Q: What does r2SCAN+rVV10 give for triclinic C18H46Cl2N2O2Si2 [P-1]?
A: The m_e* is 1.30 mₑ.

Task: estimate the r²SCAN result for rhombohedral Ir7Ni2Y3 [R-3m].
Answer: minimum Ni–Ir interatomic distance 2.51 Å, nearest-neighbour Ir–Ir distance 2.61 Å, minimum Y–Ni interatomic distance 3.03 Å and minimum Y–Ir interatomic distance 3.04 Å

Q: What does r²SCAN give for Pd3PtBi4 [Cm]?
A: The ⟨q_Bader⟩(Pd) is -0.40 e, the ⟨q_Bader⟩(Pt) is -0.75 e and the ⟨q_Bader⟩(Bi) is 0.49 e.

Task: estimate the r²SCAN result for tetragonal GaIr2CaSi [P4/nmm].
Answer: occupation n_3p per Si atom 2.9 and silicon 3p band centre (filled states only, Fermi level at zero) -4.43 eV